Computed values

amorphous oxide of In and Zn in the atomic ratio 2:1, Zn atom (bonded to 5 O at 2.02 to 2.37 Å), defect-free, quenched sample 7 by LAK on r²SCAN geometries (remark: such values missed their lab check; a learned potential made the glass) => nuclear quadrupole coupling constant C_Q of ⁶⁷Zn 14.4 MHz
amorphous In-Ga-Zn oxide (In:Ga:Zn = 1:1:2), Zn atom (bonded to 4 O; 2.86 Å from the defect) at an O vacancy holding two H (charge +2; as one H on metal and a hydroxyl; the missing O was bonded to 1 Ga and 2 Zn; nearest metals Ga at 1.9 Å, Zn at 2.0 Å, Zn at 2.5 Å, Ga at 3.3 Å and Zn at 3.4 Å) by LAK on r²SCAN geometries (remark: such values missed their lab check; a learned potential made the glass) => nuclear quadrupole coupling constant C_Q of ⁶⁷Zn -21.0 MHz
amorphous Ga-Zn oxide (Ga:Zn = 2:1), Zn atom (bonded to 4 O; 3.36 Å from the defect) at an O vacancy (charge 0; the missing O was bonded to 3 Ga; nearest metals Ga at 1.5 Å, Ga at 1.9 Å, Ga at 2.2 Å, Ga at 3.1 Å and Zn at 3.4 Å) by LAK on r²SCAN geometries (remark: such values missed their lab check; a learned potential made the glass; includes a lasting rearrangement of the glass) => nuclear quadrupole coupling constant C_Q of ⁶⁷Zn 22.0 MHz
amorphous oxide of In and Zn in the atomic ratio 1:3, Zn atom (bonded to 4 O; 2.79 Å from the defect) at interstitial H (charge +1; as a hydroxyl; nearest metals Zn at 2.2 Å, Zn at 2.5 Å, In at 2.7 Å, In at 2.8 Å and Zn at 2.8 Å) by r²SCAN (remark: such values missed their lab check; a learned potential made the glass) => nuclear quadrupole coupling constant C_Q of ⁶⁷Zn -16.1 MHz, asymmetry parameter of the nuclear quadrupole interaction 0.84